{"compound": "stibnite Sb2S3", "space_group": "Pnma", "system": "fluorine interstitial defect (F_{i})", "method": "HSE06", "remark": "the guest may have taken a host atom's site", "nearest-neighbor F-Sb distance (charge state +5) [Å]": 1.97, "nearest-neighbor F-Sb distance (charge state +3) [Å]": 1.98}